Computed values

Crystal  Space group  Functional  Remark  Volume [Å³/atom]
Nb3ReSe8  Cm  r2SCAN+D3(BJ)  -  21.5
Ta5W4Pd  P4/mmm  PET-MAD-S 1.6 (machine-learned potential)  -  16.8
Sr4Mg4Ga3Sn  Pm  r2SCAN  -  27.8
W3S5Te  Cm  HSE06+D3  -  19.3
ordered Cs0.5K0.5S  P-62m  PBEsol  -  34.4
Sc3AgIn2  P4/mmm  PET-MAD-S 1.6 (machine-learned potential)  -  21.6
MgBeCdSe3  Cc  HSE06  -  23.5
ordered Hf1.5Zr0.5Rh  P4/mmm  r2SCAN  -  18.9
CuIr2Al4  P4/mmm  PET-OMat-S (machine-learned potential)  -  15.2
ZnPb4Se4Te  I4mm  PBEsol  -  27.8
Hf2IrSi2  P4/mbm  r2SCAN  -  16.1
Al4N2PSb  Cm  MACE-MPA-0 (machine-learned potential)  doubtful: the cells may differ in a second way, such as a distortion that only some of them made, so their differences needn't come from the stated change  16.5
CeNiSi4  Cmcm  PET-OMat-S (machine-learned potential)  -  16.3
GaAl2PSb2  Cm  HSE06  -  25.9
CrTiCN  P4mm  PBEsol  -  9.0
AuCuIn4  P4/mmm  HSE06  -  22.5
IrWO4  I41md  PBEsol  -  11.0
TaNb2W8  C2/m  PBEsol  -  16.1
MgGa2SiN4  I-42m  r2SCAN  -  10.9
RbTeS2  P1  optB88-vdW  -  33.1
W2IrRh  I4/mmm  PBEsol  -  14.6
Fe2NiAs  I4/mmm  r2SCAN  -  12.2
NaLiMnBr4  I-4  HSE06  -  33.8
HfPt2Cu  I4/mmm  r2SCAN  -  15.4